MnCuFr2Cl6 in I4/mmm, #139; r2SCAN+U+rVV10; magnitude of the spin contribution to the copper magnetic moment in the presence of SOC 0.50 Bohr magnetons; magnitude of the spin contribution to the manganese magnetic moment in the presence of SOC 4.30 Bohr magnetons; total spin magnetic moment with spin-orbit coupling 4.00 μB per formula unit